compound  symmetry  case  theory  ¹³C isotropic hyperfine parameter a_iso [MHz]  axial component b of the carbon-13 hyperfine tensor (A∥ = a + 2b) [MHz]  local spin population from Voronoi analysis [electrons]
4H-silicon carbide  P6₃mc  complex formed by a C-on-Si antisite and S incorporated on the C sublattice (C_Si–S_C), 4H polytype, charge +1, spin 1/2, on the hexagonal site of C and the quasi-cubic site of Si, about Cs symmetry, nucleus: C with 4 Si at 1.87 to 1.90 Å, 4.34 Å from the atom with the most spin, mean of 2 alike  DD-PBE0 on HSE06 geometries  16.1  1.34  0.014